Simulation summary

Na3AgO in Pm-3m, No. 221; BLYP+D3(BJ); conduction-band effective mass 0.19 mₑ
BaSrTiSnO6 in F-43m, No. 216; r2SCAN (remark: doubtful); conduction-band effective mass 3.20 mₑ
LaScTa2O8 in C2, No. 5; PBEsol; conduction-band effective mass 1.34 mₑ
HfGeO4 in P2_1/c, No. 14; SCAN; conduction-band effective mass 0.43 mₑ
HfSn2Se6 in C2/m, No. 12, freestanding sheet, 2 layers; optB88-vdW; conduction-band effective mass 0.79 mₑ
Mg2ZnCd3SSe5 in P3m1, No. 156; PBE; conduction-band effective mass 0.13 mₑ
CsKAg2TiTe4 in Pma2, No. 28; SCAN; conduction-band effective mass 1.03 mₑ
SiCO4 in C222_1, No. 20; PBE; conduction-band effective mass 0.57 mₑ
Sn3GeO8 in I-42m; PBEsol; conduction-band effective mass 0.14 mₑ
Mo3SeS2Te3, sheet; LDA (remark: doubtful); conduction-band effective mass 0.65 mₑ
Ca2WSeO8 in I-4, No. 82; PBE; conduction-band effective mass 1.13 mₑ
Ca2ZrHfO6 in R3m; r2SCAN; conduction-band effective mass 0.57 mₑ